Computed values

Task: estimate the r2SCAN+rVV10 result for a gain peak (mostly the antisymmetric deformation of CH3 bonded to C) in the infrared difference spectrum (after less before, reacting groups only, field normal to the surface, 20 cm-1 line width) of the step O-H* + Si(nPr)Cl3 → O-Si(nPr)Cl2* + HCl on a-SiO2 terminated by OH at an areal density of 4.1 nm⁻² (simulation cell of 1.5 nm²) (remark: not checked against measurements; one small patch, and a learned potential made the glass; the product may have lower forms).
Answer: per-cell gain in infrared absorption intensity, given as that of one equally tall line 6.3 km/mol

Task: estimate the r2SCAN+rVV10 result for a gain peak (mostly the symmetric Si-H stretch of SiH2 bonded to C and Si) in the infrared difference spectrum (after less before, reacting groups only, field normal to the surface, 20 cm-1 line width) of the step Si2H6(g) → Si2H5* + H* (at the two atoms of one dimer (bare Si and bare C)) on adsorbate-free Si(001)-(2x1) (simulation cell of 2.4 nm²) (remark: not checked against measurements; this method's intensities are noisy on Si and Ge, and weak ones by twofold or more; the product may have lower forms).
Answer: per-cell gain in infrared absorption intensity, given as that of one equally tall line 18 km/mol

Task: estimate the r2SCAN+rVV10 result for a gain peak (mostly the scissor of NH2 bonded to N and Ru) in the infrared difference spectrum (after less before, reacting groups only, field normal to the surface, 20 cm-1 line width) of the step N2H4 → NHNH2* + H* (N2H4 dissociates at a bond to H) on clean Ru(0001) surface (simulation cell of 1.0 nm²) (remark: not checked against measurements; the product may have lower forms).
Answer: per-cell gain in infrared absorption intensity, given as that of one equally tall line 18 km/mol

Task: estimate the r2SCAN+rVV10 result for a gain peak (mostly the rock of CH3 bonded to C; the lower in wavenumber of 2 such) in the infrared difference spectrum (after less before, reacting groups only, field normal to the surface, 20 cm-1 line width) of the step Hf(NEtMe)4 → Hf(NEtMe)3* + NEtMe* on bare (0001) surface of β-Si3N4 (simulation cell of 1.5 nm²) (remark: not checked against measurements; the product may have lower forms).
Answer: per-cell gain in infrared absorption intensity, given as that of one equally tall line 15 km/mol

Q: What does r2SCAN+rVV10 give for a gain peak (mostly the antisymmetric deformation of CH3 bonded to N; the higher in wavenumber of 2 such) in the infrared difference spectrum (after less before, reacting groups only, field normal to the surface, 20 cm-1 line width) of the step SiMe3(NMe2) → SiMe3* + NMe2* on bare AlN(10-10) (0.9 nm² cell) (remark: not checked against measurements; the product may have lower forms)?
A: The per-cell gain in infrared absorption intensity, given as that of one equally tall line is 3.2 km/mol.

Q: What does r2SCAN+rVV10 give for a gain peak (mostly the O-H stretch of hydrogen-bonded OH bonded to two Al) in the infrared difference spectrum (after less before, reacting groups only, field normal to the surface, 20 cm-1 line width) of the step O-MoF5* + H2O → O-MoF4(OH)* + HF (earlier: MoF6 binds at O-H and loses F as HF) on hydroxylated α-Al2O3(0001) surface with 15.3 bridging OH groups per nm² (simulation cell of 1.4 nm²) (remark: not checked against measurements; the product may have lower forms)?
A: The per-cell gain in infrared absorption intensity, given as that of one equally tall line is 120 km/mol.

Q: What does r2SCAN+rVV10 give for a gain peak (mostly the umbrella of CH3 bonded to Si; the higher in wavenumber of 2 such) in the infrared difference spectrum (after less before, reacting groups only, field normal to the surface, 20 cm-1 line width) of the step O-H* + SiMe3(NMe2) → O-SiMe3* + HNMe2 on bixbyite In2O3(111) hydroxylated to 3.4 bridging OH groups per nm² (simulation cell of 1.8 nm²) (remark: not checked against measurements; noisy force constants; the product may have lower forms)?
A: The per-cell gain in infrared absorption intensity, given as that of one equally tall line is 10 km/mol.

Task: estimate the r2SCAN+rVV10 result for a gain peak (mostly the O-H stretch of weakly hydrogen-bonded OH bonded to three Mg) in the infrared difference spectrum (after less before, reacting groups only, field normal to the surface, 20 cm-1 line width) of the step O-H* + MoO2Cl2 → O-MoO2Cl* + HCl on hydroxylated MgO(111), with 13.1 bridging OH per nm² (simulation cell of 0.9 nm²) (remark: not checked against measurements; the product may have lower forms).
Answer: per-cell gain in infrared absorption intensity, given as that of one equally tall line 73 km/mol

Task: estimate the r2SCAN+rVV10 result for a gain peak (mostly the Ge-H stretch of GeH bonded to three Ge) in the infrared difference spectrum (after less before, reacting groups only, field normal to the surface, 20 cm-1 line width) of the step GeH4(g) → GeH3* + H* (at two bonded surface atoms (bare Ge and bare Ge)) on otherwise hydrogen-terminated Ge(110) surface (simulation cell of 1.4 nm²) (remark: not checked against measurements; this method's intensities are noisy on Si and Ge, and weak ones by twofold or more; the product may have lower forms).
Answer: per-cell gain in infrared absorption intensity, given as that of one equally tall line 21 km/mol

Task: estimate the r2SCAN+rVV10 result for a gain peak (mostly the O-H stretch of OH bonded to Hf and Zr) in the infrared difference spectrum (after less before, reacting groups only, field normal to the surface, 20 cm-1 line width) of the step O-H* + HfCl4 → O-HfCl3* + HCl on hydroxylated monoclinic ZrO2(-111) (bridging OH density 4.5 nm⁻²) (simulation cell of 1.3 nm²) (remark: not checked against measurements; the product may have lower forms).
Answer: per-cell gain in infrared absorption intensity, given as that of one equally tall line 1.5 km/mol

Q: What does r2SCAN+rVV10 give for a gain peak (mostly the antisymmetric C-H stretch of CH3 bonded to C; the highest in wavenumber of 3 such) in the infrared difference spectrum (after less before, reacting groups only, field normal to the surface, 20 cm-1 line width) of the step AsH2C(CH3)3(g) → AsHC(CH3)3* + H* (at two bonded surface atoms (bare Al and bare As)) on clean AlAs(110) (simulation cell of 1.4 nm²) (remark: not checked against measurements; the product may have lower forms)?
A: The per-cell gain in infrared absorption intensity, given as that of one equally tall line is 11 km/mol.

Task: estimate the r2SCAN+rVV10 result for a gain peak (mostly the symmetric C-H stretch of CH3 bonded to Si) in the infrared difference spectrum (after less before, reacting groups only, field normal to the surface, 20 cm-1 line width) of the step Si-H* + SiMe3(NMe2) → Si-SiMe3* + HNMe2 on H-terminated Si0.5Ge0.5(100)-(2×1) (one H per dimer atom) (simulation cell of 1.2 nm²) (remark: not checked against measurements; this method's intensities are noisy on Si and Ge, and weak ones by twofold or more; one random arrangement of the alloy; the product may have lower forms).
Answer: per-cell gain in infrared absorption intensity, given as that of one equally tall line 7.5 km/mol